DFT results

Task: estimate the PBEsol on r²SCAN geometries result for the antimony recoil atom in Sb2Te3 (antimony telluride) (tetradymite-type host, struck atom bonded to 6 Te, 140-atom supercell, 0 K, lattice from r2SCAN+rVV10, kick about 3° from [11-20], 43° from a neighbour bond, straight-line path 0.2 Å from the Sb atom 4.3 Å ahead, one MD trajectory after a 7.57 eV recoil) (remark: not checked against measurements).
Answer: stored energy of the relaxed damage 2.16 eV

Task: estimate the HSE06 on r²SCAN geometries result for the carbon recoil atom in SiC (silicon carbide) in P63mc (one simulation of a 67.5 eV primary knock-on atom with 4 bonds to Si on one of the crystallographically distinct 4H sites, supercell of 192 atoms at 0 K, launched in the [0.01 0.04 -0.05 1] direction, 69° from head-on to a bonded atom, along a line missing the silicon atom 3.1 Å ahead by 0.1 Å) (remark: not checked against measurements).
Answer: stored energy of the relaxed damage 5.77 eV

Q: What does HSE06 on r²SCAN geometries give for the nitrogen recoil atom in BN (boron nitride) (hexagonal BN structure, bonded to 3 B, 192-atom cell at 0 K, at r2SCAN+rVV10's lattice, kicked about 3° off [0001], 88° from pointing at a bonded neighbour, on a line that passes 0.2 Å from the B atom 3.2 Å ahead, one trajectory after a recoil of 32.6 eV) (remark: not checked against measurements)?
A: The stored energy of the relaxed damage is 10.34 eV.

Task: estimate the HSE06 on r²SCAN geometries result for the aluminum recoil atom in AlSb (aluminum antimonide) in F-43m (E_recoil = 15.7 eV, single run, T = 0 K, N = 144 atoms, CN = 4 (Sb), PKA direction [1 1 0.17], 28° off the PKA→Sb bond vector, impact parameter b = 0.5 Å to Al 4.3 Å ahead) (remark: not checked against measurements).
Answer: stored energy of the relaxed damage 2.66 eV